Calculations on a Ga_Se center in YSeO3F (space group P2_1/c, monoclinic) (substituted fraction x = 1/4) with mBEEF yield a theoretical widest gap near the Fermi level of 4.568 eV and a theoretical gap between filled and empty levels of 0.116 eV.